First-principles data

Crystal, Theory, Work of separation [J/m²], Minimum distance across the interface d_min [Å], Dipole potential step across the interface [eV]
BeTe (110) (F-43m)/KLaS2 (10-14) (R-3m) interface, r2SCAN+rVV10, 0.35, 2.06, 0.83